DFT results

| Compound | Symmetry | Case | Method | Remark | Result |
|---|---|---|---|---|---|
| zinc titanium oxide (ZnTiO3) | Pnma, orthorhombic | - | r²SCAN | - | hole effective mass mh* harmonically averaged over directions 0.805 m_e; median ħω of optical transitions 5.818 eV |
| C16H4F10N4 | P-1, triclinic | at 4 GPa | r²SCAN+rVV10 | doubtful | hole effective mass mh* harmonically averaged over directions 2.009 m_e |
| Mg8SSe7 | P3m1, trigonal | (0001) plane strained biaxially by -4.5%, remaining dimensions unchanged | vdW-DF-C09 | - | hole effective mass mh* harmonically averaged over directions 0.719 m_e |
| SnTeS4 | P2/m | - | HSE06+D3 | doubtful | hole effective mass mh* harmonically averaged over directions 0.638 m_e |
| Sr3GeH2 | Cmcm, orthorhombic | - | r²SCAN+rVV10 | - | hole effective mass mh* harmonically averaged over directions 0.805 m_e |
| lithium scandium aluminum oxide (Li2ScAlO4) | R-3m, rhombohedral | - | mBJ | - | hole effective mass mh* harmonically averaged over directions 1.397 m_e |
| CdScAlSe2Te2 | C2, monoclinic | - | r²SCAN | - | hole effective mass mh* harmonically averaged over directions 0.916 m_e |
| yttrium copper silver selenide (Y2CuAgSe4) | Pm, monoclinic | (001) plane strained biaxially by +2.4% | GGA-PBEsol | - | hole effective mass mh* harmonically averaged over directions 0.368 m_e; strain energy 8.672 meV per atom; average in-plane stress (σxx + σyy)/2 (tensile > 0) 2.434 GPa |
| Zn4Sn3SiP8 | C2, monoclinic | (001) plane strained biaxially by -1.2% | r²SCAN | - | hole effective mass mh* harmonically averaged over directions 0.254 m_e; strain energy 3.397 meV per atom; average in-plane stress (σxx + σyy)/2 (tensile > 0) -2.054 GPa |
| Al5As3Se3 | Pmm2 | at 1.5 GPa | r²SCAN | - | hole effective mass mh* harmonically averaged over directions 0.931 m_e |
| tungsten molybdenum sulfide (W3MoS8) | Imm2, orthorhombic | (010) plane strained biaxially by -2% | rev-vdW-DF2 | - | hole effective mass mh* harmonically averaged over directions 0.822 m_e; strain energy 13.84 meV per atom; average in-plane stress (σxx + σyy)/2 (tensile > 0) -6.202 GPa |
| AgCuMgSiS4 | I-4, tetragonal | - | TASK | - | hole effective mass mh* harmonically averaged over directions 0.991 m_e |